bare p(2×2) buckled-dimer (100) surface of silicon modified by adding 3.4 HCl per square nanometer, recoil ejection of Cl from the surface, kick along the outward normal to the Cl atom, which has 1 Cl-Si bond to the surface and is outermost, 1.18 nm² cell at 0 K by r²SCAN molecular dynamics (remark: not checked against measurements) → outward kinetic energy left to the Cl once it has escaped (estimated after a recoil of 5.032 eV) 0.10 eV, outward kinetic energy left to the Cl once it has escaped (estimated after a recoil of 6.067 eV) 1.40 eV
initially clean Ru(0001) with 11.9 Cl atoms added per nm², recoil ejection of Cl from the surface, kick along the outward normal to the Cl atom, which has 1 Cl-Ru bond to the surface and is outermost, 0.76 nm² cell at 0 K by r²SCAN molecular dynamics (remark: not checked against measurements) → outward kinetic energy left to the Cl once it has escaped (estimated after a recoil of 2.976 eV) 0.12 eV, outward kinetic energy left to the Cl once it has escaped (estimated after a recoil of 4.286 eV) 1.41 eV
initially clean Cu(111) with 6.1 Cl atoms added per nm², recoil ejection of Cl from the surface, kick along the outward normal to the Cl atom, which has 3 Cl-Cu bonds to the surface and is outermost, 0.66 nm² cell at 0 K by r²SCAN molecular dynamics (remark: not checked against measurements) → outward kinetic energy left to the Cl once it has escaped (estimated after a recoil of 3.812 eV) 0.16 eV, outward kinetic energy left to the Cl once it has escaped (estimated after a recoil of 5.173 eV) 1.56 eV
β-Si3N4(0001) with 6.0 Cl and 6.0 NH per nm², recoil ejection of Cl from the surface, kick along the outward normal to the Cl atom, which has 1 Cl-Si bond to the surface and is outermost, 1.50 nm² cell at 0 K by r²SCAN molecular dynamics (remark: not checked against measurements; the fragment may still share charge with the slab where its flight was stopped) → outward kinetic energy left to the Cl once it has escaped (estimated after a recoil of 5.867 eV) 0.31 eV
initially bare TiN(100), then modified (added Cl: 8.4 per nm²), recoil ejection of Cl from the surface, kick along the outward normal to the Cl atom, which has 1 Cl-Ti bond to the surface and is outermost, 0.71 nm² cell at 0 K by r²SCAN molecular dynamics (remark: not checked against measurements) → outward kinetic energy left to the Cl once it has escaped (estimated after a recoil of 3.678 eV) 0.04 eV, outward kinetic energy left to the Cl once it has escaped (estimated after a recoil of 3.88 eV) 0.25 eV, outward kinetic energy left to the Cl once it has escaped (estimated after a recoil of 5.308 eV) 1.62 eV
Si0.5Ge0.5(100)-(2×1), with one Cl on each dimer atom, recoil ejection of Cl from the surface, kick 50° from the outward normal at a random open azimuth to the Cl atom, which has 1 Cl-Ge bond to the surface and is outermost, 1.22 nm² cell at 0 K by r²SCAN molecular dynamics (remark: not checked against measurements) → outward kinetic energy left to the Cl once it has escaped (estimated after a recoil of 5.251 eV) 0.13 eV, outward kinetic energy left to the Cl once it has escaped (estimated after a recoil of 5.54 eV) 0.28 eV, outward kinetic energy left to the Cl once it has escaped (estimated after a recoil of 8.207 eV) 1.55 eV